Calculated properties

At the PBEsol + transition-state theory with r²SCAN vibrations level, lanthanum disilicide [I41/amd] (Si-rich by 0.2 at.%) (remark: the same calculation in r2SCAN missed its lab check on diffusion in compounds; leaves out a mechanism that could be faster; a lower path may exist) shows a Arrhenius activation energy at 300 °C of the net-transport (not tracer) diffusivity of La (in the basal plane) of 3.50 eV, a log10 of the net-transport (not tracer) diffusivity of La in cm²/s at 100 °C (in the basal plane) of -49.8, a log10 of the net-transport (not tracer) diffusivity of La in cm²/s at 300 °C (in the basal plane) of -33.3 and a log10 of the net-transport (not tracer) diffusivity of La in cm²/s at 400 °C (in the basal plane) of -28.7.